Computed values

[DFT (PBEsol)] SnO, sheet, +4% biaxial strain in its plane: frequency of the lowest Γ-point optical mode (negative values denote imaginary frequencies) = 102.8 1/cm
[PET-OMat-S (machine-learned potential)] In4AlP5 (Imm2): frequency of the lowest Γ-point optical mode (negative values denote imaginary frequencies) = 56.51 1/cm
[MACE-MPA-0 (machine-learned potential)] Pb3HfSn2O9 (Cmmm): frequency of the lowest Γ-point optical mode (negative values denote imaginary frequencies) = -127.0 1/cm
[DFT (PBE)] Be2RuPt (P4/mmm), at p = 2 GPa (remark: doubtful): frequency of the lowest Γ-point optical mode (negative values denote imaginary frequencies) = 210.3 1/cm
[PBE+D3(BJ)] tellurium-I: frequency of the lowest Γ-point optical mode (negative values denote imaginary frequencies) = 80.99 1/cm
[MACE-MPA-0 (machine-learned potential)] hcp Mg (P63/mmc), at 2 GPa: frequency of the lowest Γ-point optical mode (negative values denote imaginary frequencies) = 127.2 1/cm
[DFT (PBEsol)] MgZn2PAs (P3m1): frequency of the lowest Γ-point optical mode (negative values denote imaginary frequencies) = 86.87 1/cm
[Stillinger-Weber (force field)] wurtzite mercury(II) telluride: frequency of the lowest Γ-point optical mode (negative values denote imaginary frequencies) = 37.86 1/cm
[DFT (PBE)] Pb2ZrHfO6 (P4mm): frequency of the lowest Γ-point optical mode (negative values denote imaginary frequencies) = -52.63 1/cm, mean electronic dielectric constant ε_∞ = 6.005, zero-frequency electronic refractive index (directional average) = 2.450, Δn (n_e − n_o) = -0.076
[rigid-ion Morse (force field)] nickelous oxide (P4_2/mmc), +2% axial strain in the [100] direction: frequency of the lowest Γ-point optical mode (negative values denote imaginary frequencies) = 105.8 1/cm
[r2SCAN meta-GGA] ZnTiIr2 (Fm-3m): frequency of the lowest Γ-point optical mode (negative values denote imaginary frequencies) = 170.2 1/cm
[SevenNet-l3i5 (machine-learned potential)] TiMo3 (Cmmm): frequency of the lowest Γ-point optical mode (negative values denote imaginary frequencies) = 84.27 1/cm